Computed values

Calculations on rhombohedral Ca2Mg9Sr (R-3m) with PBEsol yield a unit cell dimension a of 6.213 Å and a unit cell dimension c of 29.58 Å. Calculations on orthorhombic AlB7Sb8 (Imm2) with HSE06 yield an E_f of 0.45 eV/atom. Calculations on a neutral Cu vacancy in MnAu5Cu (P4/mmm) (28-atom cell) with HSE06 yield an electronic density of states near the Fermi level (within about 0.4 eV) of 0.186 states/eV per atom, a spin polarization ratio near the Fermi energy of -0.86 %, a net spin magnetization integrated over the cell of 19.42 μB and a maximum atom-resolved spin moment of 4.623 μB. Calculations on the neutral point defect V_Nb (16-fold site) in hexagonal CoNb (P63/mmc) (36 atoms per supercell) with rev-vdW-DF2 yield an electronic density of states near the Fermi level (within about 0.4 eV) of 1.214 states/eV per atom. With rev-vdW-DF2, we obtain for monoclinic Bi4SSe2 (C2/m) an electronic density of states near the Fermi level (within about 0.4 eV) of 0.172 states/eV per atom. With SCAN+rVV10, we obtain for a (10-10) slab of iron diboride (≈10 Å thick, Fe → Co substitution at the outermost Fe sites) an electronic density of states near the Fermi level (within about 0.2 eV) of 0.413 states/eV per atom. With HSE06, we obtain for the (110) surface of HfIr2Zn (Fm-3m) (6.6 Å film) a calculated electronic band gap of 0.00 eV. With r2SCAN, we obtain for monoclinic AgBrH3N (010) (P21/m) (5.9-Å-thick slab) a surface energy σ of 0.13 J/m².